Crystal & Symmetry & System & Method & Result \\
\hline
IrNiGeSi & Pmc21 & +2.4% uniaxial strain along [001] & LDA & near-Fermi-level density of states (DOS, window half-width ≈ 0.2 eV) 0.368 states/eV per atom; uniaxial tensile stress (negative in compression) 4.159 GPa \\
titanium orthosilicate & C2 & - & MACE-MPA-0 (machine-learned potential) & Voigt–Reuss–Hill shear modulus 20.27 GPa; polycrystalline Young's modulus (Hill) 47.87 GPa; polycrystalline Poisson's ratio ν (Hill average) 0.181; longitudinal wave speed c$_L$ in a polycrystal 4.974 km s⁻¹; polycrystalline transverse sound velocity 3.105 km s⁻¹; Debye temperature from elastic constants 385.6 K \\
silicon monophosphide & - & 2D sheet, in the unit cell of GeP & HSE06@PBE & CBM depth below vacuum 3.76 eV \\
Au-Al-In compound Au$_4$Al$_5$In$_3$ & P$\bar{4}$2m & - & PET-OMat-S (machine-learned potential) & bulk elastic modulus 81 GPa \\